According to rev-vdW-DF2, the surface reaction RhH(PF3)3_ads → Rh(PF3)3_ads + H_ads on RhAl(110), Al/Rh termination has a rhodium-hydrogen distance in the activated complex (bond being broken) of 2.45 angstrom, an imaginary frequency of the transition state (magnitude, rigid slab) of 388 1/cm, a q_ads(TS), net Bader charge of -1.04 e and a ZPE(TS) − ZPE(reactant state) of -0.03 eV.